formula, system, functional, remark, adsorption energy per NH3 relative to the bare film (negative if favorable) [eV]
free-standing (001) slab of polar orthorhombic (Pca21) Hf0.5Zr0.5O2 with 6 cation layers, "after uptake of 1 NH3 on each of the two surfaces of a 26 Å² cell, polar axis [001], Hf and Zr occupying alternate planes, face polarity assigned from the original cut", r2SCAN on r2SCAN+rVV10 geometries, "not checked against measurements; the film left that phase as it relaxed, and what it became depends on the search; rough, as the bare film leaves this phase", -1.093